Calculated properties

1. thermal ALD of MoSi2 with MoCl4 precursor followed by SiH2I2 co-reactant on MoSi2(10-11) (hexagonal phase, Si termination), doses: 10 Pa for 2 s then 100 Pa for 10 s, with 5 s purges: a mean-field microkinetic model on rev-vdW-DF2 (worse than guessing on published processes) (remark: this model missed its lab check; some by-products' volatility is assumed; saturation is unsure, as dense layers rebuild the surface; self-limited growth, off the film's composition; the amount may depend on the film's assumed reach) net GPC (Mo, 300 °C) 4.7 atoms/nm², net GPC (Si, 300 °C) 2.9 atoms/nm²
2. molybdenum thermal ALD on the Mo(111) surface by alternating MoO2Br2 and H2O pulses, doses: 10 Pa for 2 s then 100 Pa for 10 s, with 5 s purges: a mean-field microkinetic model on RPBE//rev-vdW-DF2 (worse than guessing on published processes) (remark: this model missed its lab check; a real surface may go on oxidising; saturation is unsure, as dense layers rebuild the surface; no growth of Mo; that may be false, as this functional puts deposition too far uphill) net GPC (Mo, 100 °C) 0.00 atoms/nm²